DFT results

| Compound | Symmetry | Case | Functional | Result |
|---|---|---|---|---|
| TeCl3F3 | R3m, rhombohedral | - | r2SCAN+D4 | electric field gradient Vzz at the Cl site 33.50 10²¹ V/m²; chlorine quadrupole asymmetry parameter 0.00; ν_NQR(³⁵Cl) 33.09 MHz; magnitude of the quadrupole coupling constant (QCC) of ³⁵Cl 66.18 MHz |
| CClOF3 | Cm, monoclinic | - | r2SCAN meta-GGA | electric field gradient Vzz at the Cl site 66.31 10²¹ V/m²; chlorine quadrupole asymmetry parameter 0.02; ν_NQR(³⁵Cl) 65.50 MHz; magnitude of the quadrupole coupling constant (QCC) of ³⁵Cl 130.99 MHz |
| NOClF2 | P21/m, monoclinic | - | r2SCAN+D4 | electric field gradient Vzz at the Cl site 68.31 10²¹ V/m²; chlorine quadrupole asymmetry parameter 0.19; ν_NQR(³⁵Cl) 67.88 MHz; magnitude of the quadrupole coupling constant (QCC) of ³⁵Cl 134.95 MHz |
| CeCl2F6 | Imm2, orthorhombic | - | r2SCAN+rVV10 | electric field gradient Vzz at the Cl site 80.20 10²¹ V/m²; chlorine quadrupole asymmetry parameter 0.04; ν_NQR(³⁵Cl) 79.24 MHz; magnitude of the quadrupole coupling constant (QCC) of ³⁵Cl 158.44 MHz |
| HClO (hypochlorous acid) | Cmc21, orthorhombic | - | r2SCAN+rVV10 | electric field gradient Vzz at the Cl site 61.10 10²¹ V/m²; chlorine quadrupole asymmetry parameter 0.02; ν_NQR(³⁵Cl) 60.36 MHz; magnitude of the quadrupole coupling constant (QCC) of ³⁵Cl 120.70 MHz |
| AsBrCl4 | P-43m, cubic | - | r2SCAN meta-GGA | electric field gradient Vzz at the Cl site 35.25 10²¹ V/m²; chlorine quadrupole asymmetry parameter 0.00; ν_NQR(³⁵Cl) 34.82 MHz; magnitude of the quadrupole coupling constant (QCC) of ³⁵Cl 69.63 MHz |
| GaBr3Cl6 | R-3, rhombohedral | element: Cl | r2SCAN+rVV10 | electric field gradient Vzz at the Cl site 20.66 10²¹ V/m²; chlorine quadrupole asymmetry parameter 0.85; magnitude of the quadrupole coupling constant (QCC) of ³⁵Cl 40.82 MHz; ν_NQR(³⁵Cl) 22.75 MHz |